First-principles data

crystal, system, method, remark, result
product complex of the gas-phase ligand exchange Ni(CH2CHCH2)Cp + SiH2I2 → NiCpI + SiH2ICH2CHCH2, singlet state, PW6B95-D3(BJ)//ωB97X-D3(BJ), not checked against measurements, enthalpy at 298 K relative to the separated reactants -63.9 kJ/mol
"V_Ga close to the coherent Al₀.₂₅Ga₀.₇₅N/GaN(0001) heterointerface, Al₀.₂₅Ga₀.₇₅N strained to GaN", "1.6 Å into GaN from interface 2, N-face GaN (0001̄) / Al₀.₂₅Ga₀.₇₅N, 4-fold N coordination", TASK, one site in one model; the same calculation in HSE06 missed its lab check, effective correlation energy U (charge -1) 0.46 eV; effective correlation energy U (charge -2) 0.44 eV